Within r2SCAN+rVV10, Br2 I3 Li1 Na2 [C2/m] is found to have a cell volume per atom of 30.9 Å³ per atom.